Simulation summary

At the rev-vdW-DF2 level, trigonal W2SeTe3 in P3m1 shows an energy relative to the Imm2 ordering with 36% unlike pairs of 4.312 meV atom⁻¹.